DFT results

When N at the Σ5 (001) twist boundary in face-centred cubic Ir (areal solute density 1/0.74 nm⁻²) is calculated with RPBE (remark: the same calculation in r2SCAN missed its lab check), the min E_seg vs. interstitial solute in bulk Ir (E_seg < 0: segregation favored) is -0.83 eV.